First-principles data

ordered CuIn0.5Ga0.5TeSe (Fmm2) by PBEsol -> cell volume per atom 25.4 Å^3/atom
N2O (Pnma), at 4 GPa by r2SCAN+D3(BJ) -> cell volume per atom 11.8 Å^3/atom
B2 MgSc (Pm-3m) by PBEsol -> cell volume per atom 22.6 Å^3/atom
YPdAg4 (F-43m) by optB86b-vdW -> cell volume per atom 18.7 Å^3/atom
MgScPtZn (F-43m) by r2SCAN+rVV10 -> cell volume per atom 16.8 Å^3/atom
K3RbPd2H4 (Amm2) by r2SCAN -> cell volume per atom 21.5 Å^3/atom
Cs2Rb3AgO2Te (Pmm2) by GAM -> cell volume per atom 39.1 Å^3/atom
AuAg3 (Fmmm) by PET-MAD-S 1.6 (machine-learned potential) -> cell volume per atom 17.6 Å^3/atom
LiAgGa2S4 (I-42m) by LDA -> cell volume per atom 19.7 Å^3/atom
Hf3S5Te (P3m1) by optB88-vdW -> cell volume per atom 23.3 Å^3/atom
Pt5Pd (Cmmm) by HSE06 -> cell volume per atom 15.1 Å^3/atom
CrRh4 (I4/m) by AM05 -> cell volume per atom 13.0 Å^3/atom